First-principles data

the reaction C2H6* → 2 CH3* on Al-terminated Al3Ta(110) | RPBE//rev-vdW-DF2 | activation energy from the adsorbed reactant 2.81 eV | apparent activation energy relative to the gas-phase reactant 2.89 eV
amorphous InGaZnO4, reaction Ga-O + H2 → Ga-H + H-O of one molecule with one Ga-O bond, at one 2.11 Å bond picked as typical, with the attacked Ga bonded to 5 O, and the leaving O to 1 Zn, 2 In and 1 Ga at angles of 98°, 110° and 139° to the bond | PBE0-D3(BJ) on r2SCAN+rVV10 geometries (remark: not checked against measurements; a learned potential made the glass; the search is unsure in glasses with a metal) | energy of the molecular precursor state relative to the gas-phase molecule plus the empty glass 0.32 eV
Ru in place of one Rh atom 3.3 Å below the Si-terminated MnP-type RhSi(011) surface, axes b < a < c | rev-vdW-DF2 (remark: this method missed its lab check on pure metals) | energy to replace one rhodium atom with ruthenium using the elemental solids as reservoirs 0.61 eV
PdSi (palladium silicide) [Pnma], V_Pd | PBEsol + dilute-defect thermodynamics (remark: not checked against measurements) | E_f,eff (low T, stoichiometric composition) 0.95 eV
Pd5Ga3 [Pbam], r2SCAN structure, axes c < a < b | HSE06 + Boltzmann transport with a constant mean free path (remark: the same calculation in r2SCAN missed its lab check) | apparent carrier concentration from the magnitude of the mean Hall coefficient at 295 K 1.86 ×10²² cm⁻³ | Hall mobility per nm of mean free path at 295 K 1.87 cm² V⁻¹ s⁻¹
gas-phase dissociation Mo(C4H6)(CO) → Mo(CO) + 1,3-C4H6, ligand: butadiene | CCSD(T)//ωB97X-D3(BJ) (remark: not checked against measurements; some of this molecule's thresholds have a large triples correction) | ΔE_diss(0 K) 3.04 eV
bare W(110), tetrakis(tert-butoxo)hafnium adsorbed on a full inhibitor layer of bis(dimethylamino)dimethylsilane (bound by SiMe2(NMe2)2 → SiC4H12N* + C2H6N*; 1.3 per nm²), 1.48 nm² cell, gas at 10 Pa | transition-state theory on optB88-vdW//r2SCAN+rVV10 (remark: not checked against measurements; with estimated vibrations) | log10 θeq of the intact molecule at 250 °C, neglecting reactions -6.6
Au [Fm-3m], tensile axis ∥ [100], all other σij = 0 | r²SCAN | min. phonon freq. (5% tensile strain, small-supercell q-points, excl. Γ acoustic modes, imaginary if < 0) 1.11 THz | min. phonon freq. (7.5% tensile strain, small-supercell q-points, excl. Γ acoustic modes, imaginary if < 0) 0.91 THz
the reaction H2* → 2 H* on Rh(111) precovered with 3.0 CH2CHCH2 per nm², 1.01 nm² cell | rev-vdW-DF2 | length of the breaking H-H bond at the TS 0.99 Å | modulus of the imaginary harmonic frequency of the transition structure on a rigid slab 177 cm⁻¹ | Bader charge on the adsorbate in the transition state (net) -0.01 e | ΔZPE‡ (forward) -0.03 eV
adsorbate-free Ru(0001), C atom (in C14H16Ru; bonded to 3 H and C; one of 2 alike) of reacted Ru(EtCp)2 (split into C14H16Ru (on Ru) and 2 × H (on Ru)), adsorption density 0.99 nm⁻² | r2SCAN+rVV10 (remark: other products may be lower) | C–H bond length 1.09 Å | C-C bond distance 1.53 Å | vertical distance above the highest heavy atom of the adsorbate-free surface 4.7 Å
adsorbed Si2Cl6 on Si-terminated TaSi2(10-12) | optB88-vdW//rev-vdW-DF2 (remark: the same calculation in rev-vdW-DF2 missed its lab check on binding energies) | Gibbs free energy change on adsorption (harmonic) at 200 °C and 10 Pa 0.64 eV | Gibbs free energy change on adsorption (harmonic) at 300 °C and 10 Pa 0.90 eV | Gibbs free energy change on adsorption (harmonic) at 400 °C and 10 Pa 1.16 eV
gaseous AlMe(vinyl), name: methyl(vinyl)aluminium | ωB97M-V//ωB97X-D3(BJ) (remark: not checked against measurements) | vertical ionisation energy (VIE) 6.92 eV | IP_ad 6.05 eV | electron affinity at the fixed neutral geometry 0.66 eV | adiabatic electron affinity 1.07 eV | VDE of the anion 1.32 eV
Si(100)-(2×1):H (one H on each dimer atom) with 6.8 H per nm² replaced by Br, removal of one surface atom as SiBr2(g), 1.18 nm^2 surface supercell | RPBE//r2SCAN+rVV10 (remark: not checked against measurements; an upper bound) | removal energy at the easiest site found, with any ligands taken from the surface 3.72 eV
interstitial H in amorphous In-Ga oxide (In:Ga = 1:2), charge -1, with H bonded to Ga at 1.52 Å, and 2.38 Å from the nearest O | r²SCAN (remark: a learned potential made the glass; this method's wavenumbers just missed their lab check) | highest hydrogen mode frequency, harmonic 2101 cm⁻¹ | Bader charge of the hydrogen atom -0.35 e
diffusion of the interstitial O along the Σ5 (210)[001] symmetric tilt grain boundary in CsCl-type NiAl | RPBE (remark: not checked against measurements) | migration activation energy Ea,m parallel to [001] 0.35 eV | migration activation energy Ea,m parallel to [1-20] 2.05 eV | lowest-direction migration energy relative to bulk 0.26 eV | migration barrier in the easiest direction minus the bulk's, plus the segregation energy -1.74 eV
gaseous WBr5, name: tungsten pentabromide | ωB97M-V//ωB97X-D3(BJ) (remark: not checked against measurements) | IP_ad 8.56 eV | electron affinity at the fixed neutral geometry 3.47 eV | adiabatic electron affinity 3.73 eV | VDE of the anion 3.84 eV
hexagonal La2O3 [P-3m1], H_i, charge 0, spin 1/2, about D3d symmetry, nucleus: La with 7 O at 2.37 to 2.74 Å and 1 H at 2.74 Å, 2.74 Å from the atom with the most spin, mean of 6 alike | HSE (remark: this charge is never the stable one; the isotropic part lacks core polarization) | isotropic hyperfine constant a_iso of ¹³⁹La -19.1 MHz | lanthanum-139 axial hyperfine parameter b (with A∥ = a + 2b) 0.51 MHz
Ti(CH2)(CH3)/C54-TiSi2(111) (Si-terminated) | RPBE//rev-vdW-DF2 (remark: the same calculation in rev-vdW-DF2 missed its lab check) | formation energy w.r.t. Ti(s) + CH4(g) + H2(g) 1.54 eV
amorphous SiO2 with 4.1 OH groups/nm², Cl atom (in AlCl2; bonded to Al; accepting 2 H bonds from O) of the adsorbed product of the step O-H* + AlCl3 → O-AlCl2* + HCl, adsorption density 0.69 nm⁻² | PBEsol ΔSCF on r2SCAN+rVV10 geometries (remark: its lab check passed, but had no case like this; one small patch, and a learned potential made the glass; the surface is metastable, as it has a lower form; the product may have lower forms) | Cl 2p3/2 BE (vs. E_vac of the adsorbate-free surface, one-point calibration to experiment) 205.47 eV
ZrO2 (Pca2₁), (101)-oriented film, +2% biaxial strain | r2SCAN+rVV10 | Z*(Zr), mean 5.38 e | Z*(O), mean -2.69 e
free pair of neutral yttrium and hafnium atoms, energies in the center-of-mass system, collision at zero impact parameter, lowest state found | scalar-relativistic ωB97M-V (remark: not checked against measurements) | classical turning point at 300 eV 0.935 Å | classical turning point at 1000 eV 0.693 Å | classical turning point at 3000 eV 0.512 Å
GaN (wurtzite), Sr content 4.17% and Zr content 4.17% of cation sites, zero external stress, random alloy modelled by one Ga44Sr2Zr2N48 SQS | r²SCAN (remark: the same calculation in r2SCAN+rVV10 missed its lab check) | ordinary component of the high-frequency dielectric tensor, E ⊥ c 5.61 | ε∞ parallel to c 5.79
GaP (gallium phosphide), W_Ga, 1E20 defects/cc, defect charge -1, free-carrier scattering off | r2SCAN + T-matrix and Boltzmann transport (remark: this method missed its lab check on dopants that give free carriers) | lattice thermal conductivity at room temperature with defect scattering from the mass difference only 36.9 W m-1 K-1
gaseous InCl2(OtBu), name: (tert-butoxo)dichloroindium | ωB97X-D3(BJ) | zero-point vibrational energy (ZPVE) 3.495 eV